Computed values

LaYZn2In2 (No. 164) by r2SCAN → Re ε$_{r}$ at 633 nm wavelength 0.44, imaginary part of the relative permittivity at 633 nm 18
MgNiPd4Ga2 (P4/mmm) by r2SCAN → Re ε$_{r}$ at 633 nm wavelength -12, imaginary part of the relative permittivity at 633 nm 17